Calculations on cubic Pd$_3$Bi$_2$S$_2$ (space group I2$_1$3) with r2SCAN yield a cell volume per atom of 21 Å3/atom.
Calculations on rhombohedral BiCuO$_3$ (space group R3c) with r2SCAN+U yield a crystal density of 9.05 g cm⁻³ and a formation energy with respect to competing phases of 116 meV per atom.
Calculations on orthorhombic Ga$_3$AsS$_3$ (space group Pmn2$_1$) with r2SCAN+rVV10 yield a magnetic moment per atom of 0.0 μB per atom.
With r2SCAN, we obtain for the (010) surface of fergusonite LaNbO4 (space group C2/c) an ionization energy of 7.2 eV.
Calculations on tetragonal Sr$_2$Pd$_3$H$_9$ (space group P4/mmm) with r2SCAN yield a heat of formation of -0.4 eV/atom.
With PBEsol, we obtain for the (111) facet of cubic MgAuCd (space group F$\bar{4}$3m) a surface energy γ of 0.7 J/m².
Calculations on Sc3Co7B2 (space group R-3m) with r2SCAN yield a crystal density of 6.59 g cm⁻³, a formation energy with respect to competing phases of 30 meV per atom, an E$_{coh}$ of 5.12 eV/atom and a density of states at the Fermi level of 0.46 per eV per atom.
With r2SCAN+rVV10, we obtain for orthorhombic AgRhTe$_4$ (space group Cmcm) a heat of formation of -0.1 eV/atom.
Calculations on triclinic Li$_{16}$Zn$_8$Al$_{16}$Se$_{37}$S$_2$ (space group P1) with r2SCAN+rVV10 yield a shear modulus of elasticity of 20 GPa and a Young modulus of 53 GPa.
Calculations on cubic Ni$_9$As$_8$ (space group Fm$\bar{3}$m) with r2SCAN+rVV10 yield a magnetic moment per atom of 0.0 μB per atom.
With HSE06, we obtain for CuB3O5 (space group P2_12_12_1, No. 19) a theoretical E$_g$^dir of 4.01 eV, a crystal density of 3.06 g cm⁻³ and a formation energy with respect to competing phases of 70 meV per atom.
Calculations on orthorhombic LiCaB$_{10}$ (space group Cmmm) with r2SCAN yield a magnetic moment per atom of 0.0 μB per atom.
With r2SCAN+rVV10, we obtain for monoclinic W$_3$Te$_2$Se$_4$ (space group C2/m) a bulk modulus B of 45 GPa.
Calculations on hexagonal V$_{14}$N$_{15}$ (space group P$\bar{6}$m2) with PBEsol yield a crystal density of 6.34 g cm⁻³, a formation energy with respect to competing phases of 49 meV per atom and a density of states at the Fermi level of 0.23 per eV per atom.
With r2SCAN, we obtain for the (100) facet of cubic NbO (space group Pm$\bar{3}$m) (slab: large) an adsorption energy E$_{ads}$ of F at the r2SCAN level of -2.38 eV.
With r2SCAN, we obtain for orthorhombic Lu$_2$SCl$_4$ (space group Pnna) a crystal density of 3.75 g cm⁻³, a formation energy with respect to competing phases of 13 meV per atom and an E$_{coh}$ of 4.90 eV/atom.